Calculated properties

According to r²SCAN, Be2Si2As3P [C2] has a u_rms(As) along a at 298 K of 0.072 Å, a root-mean-square displacement of arsenic atoms along b at 298 K of 0.073 Å, a u_rms,∥c(As, 298 K) of 0.072 Å, a u_rms(P) along a at 298 K of 0.072 Å, a root-mean-square displacement of phosphorus atoms along b at 298 K of 0.073 Å and a u_rms,∥c(P, 298 K) of 0.073 Å.